DFT results

We ran DFT (r2SCAN) on Ti4NbCo5 in P4/mmm and found that its density of states within about 0.2 eV of the Fermi level is 0.578 states/eV per atom, its spin polarisation near the Fermi level is 63.42 % and its largest spin moment on one atom is 1.561 μB.
When a slab model of the (10-10) surface of Sn2InPd2Au (approximately 12 Å thick, indexed in the ordered unit cell, with Bi on the outermost Sn sites) is calculated with vdW-DF2, the calculated band gap is 0.00 eV.
When a Si atom occupying an As lattice site (Si_As) (site 1 of 5) in Al5In2P2As5 in #160 (1 in every 20 substituted) is calculated with DFT (r2SCAN), the lattice constant a is 4.052 Å, the lattice constant c is 69.98 Å, the mean distance from the doped site to its 4 nearest neighbours is 2.439 Å and the change in volume per atom is 0.011 %.
We ran hybrid DFT (HSE06) on a (110) film of RuPtP (about 8 Å thick) and found that its calculated band gap is 0.00 eV.
We ran optB88-vdW on a 2D sheet of RhTeCl in #12 (thickness of 3 layers) and found that its ionization energy is 5.34 eV.
When a (11-20) film of MgTi3O6 (about 8 Å thick (on the ordered crystal's own axes), with Se for the outermost O) is calculated with hybrid DFT (HSE06), the ionization energy is 5.56 eV.
We ran r2SCAN+rVV10 on a Zn atom occupying a Pt lattice site (Zn_Pt) in PtTe in #166 (1 in every 14 substituted) and found that its density of states within about 0.4 eV of the Fermi level is 0.436 states/eV per atom.
We ran DFT (PBEsol) on the Cu6Pd5Pt (0 1 0) surface in #65 (t_film = 12.6 Å) and found that its work function is 5.18 eV.
We ran DFT (PBEsol) on a neutral Rh-site vacancy (V_Rh) (site 1 of 4) in Pt3Rh8 in #12 (33-atom simulation cell) and found that its density of states within about 0.4 eV of the Fermi level is 1.446 states/eV per atom.
When AgRb2PS4 in #2 is calculated with PET-OMAD-S (machine-learned potential), the volume is 26.6 Å³/atom.
We ran DFT (PBEsol) on a neutral Mg-site vacancy (V_Mg) in Mg2SrH6 in #123 (72-atom simulation cell) (remark: doubtful: the moment doesn't fit the electron count, so bands are partly filled on this k-mesh) and found that its net spin moment of the cell is 0.889 μB and its largest spin moment on one atom is 0.324 μB.
We ran DFT (PBEsol) on a neutral Po vacancy in LaPo in Fm-3m (32-atom cell, Po-rich) and found that its formation energy is 3.50 eV.
We ran DFT (PBEsol) on a slab model of the (001) surface of GaNiO3 (~9 Å slab cut parallel to the {0001} planes of the hexagonal parent structure) and found that its ionization energy is 5.30 eV.
We ran DFT (r2SCAN) on the NiTiHf2 (1 1 0) surface in #123 (t_film = 6.6 Å) and found that its surface energy is 1.84 J/m2.
When a neutral Y-site vacancy (V_Y) in ScYLa2 in #8 (36-site supercell, all Δμ = 0 relative to the elemental phases) is calculated with DFT (PBEsol), the formation energy is 1.56 eV.
We ran EAM (force field) on Au5CuNi3 in Fmm2 and found that its transverse speed of sound in a polycrystal is 1.484 km/s and its elastic Debye temperature is 204.5 K.
When the CoRuSi2 (0 0 1) surface in #4 (t_film = 9.2 Å) is calculated with DFT (r2SCAN) (remark: doubtful), the work function is 4.46 eV.
When Hf substituting for Y in YFeIn5 in Pmmm (1 in 4) is calculated with hybrid DFT (HSE06), the density of states within about 0.4 eV of the Fermi level is 0.296 states/eV per atom, the net spin moment of the cell is 0.002 μB and the largest spin moment on one atom is 2.824 μB.
We ran HSEsol on a slab model of the (110) surface of Al2Se3 (thickness ≈ 7 Å) and found that its calculated band gap is 3.10 eV.
We ran PET-OMat-S (machine-learned potential) on the Ni4Pt5Fe4 (1 0 1) surface in #87 (t_film = 3.4 Å) and found that its surface energy is 2.08 J/m2.
When the (11-20) surface of Ba6Pd2Zn in P-31m (11.8 Å film) is calculated with DFT (r2SCAN), the mean distance to the nearest neighbour is 3.135 Å, the distance between the film's outermost nuclei is 10.40 Å and the shortest distance between two atoms is 3.033 Å.
When Ge substituting for In (site 4 of 6) in Au5Ag2In6Sb2 in P1 (1 in 12) is calculated with DFT (r2SCAN), the lattice constant a is 4.526 Å, the lattice constant b is 6.613 Å, the lattice constant c is 12.42 Å, the mean distance from the doped site to its 10 nearest neighbours is 3.082 Å and the change in volume per atom is -0.714 %.
When the AlIrMn2 (1 1 0) surface in #216 (t_film = 6.2 Å) is calculated with r2SCAN+rVV10, the surface energy is 2.10 J/m2.
When NbCo2Ge2 in #139 is calculated with DFT (r2SCAN), the elastic Debye temperature is 426.2 K.
We ran hybrid DFT (HSE06) on a Cl atom occupying an O lattice site (Cl_O) (5-fold site) in CrLiRbO4 in #159 (1 in every 24 substituted) (remark: doubtful) and found that its calculated widest gap near the Fermi level is 2.471 eV.
When a neutral Co vacancy (next to 11 Co and 1 Ni) in Co8Ni in I4/mmm (27-atom cell) is calculated with DFT (PBEsol), the density of states within about 0.4 eV of the Fermi level is 1.130 states/eV per atom, the spin polarisation near the Fermi level is -63.47 %, the net spin moment of the cell is 40.02 μB and the largest spin moment on one atom is 1.768 μB.
When the NiPt2Ta (1 0 0) surface in #59 (t_film = 11.0 Å) is calculated with SG4, the work function is 4.93 eV.
When a Sc atom occupying a Ti lattice site (Sc_Ti) in InFe4Ti in #216 (1 in every 4 substituted) is calculated with DFT (PBEsol) (remark: doubtful), the substitution energy is -0.01 eV.
We ran PET-OMAD-S (machine-learned potential) on Ti2Zr2C3N in #166 and found that its bulk modulus is 231 GPa.
When Au2CoSc3 in #123 is calculated with DFT (PBEsol), the formation energy is -0.66 eV/atom.
We ran r2SCAN+rVV10+SOC on the (100) surface of BaIr2As2 in I4/mmm (4.0 Å film) and found that its work function is 4.46 eV.
We ran hybrid DFT (HSE06) on a neutral N interstitial in Nb2Ti3C5 in R-3m (40-atom cell) and found that its density of states within about 0.4 eV of the Fermi level is 0.220 states/eV per atom.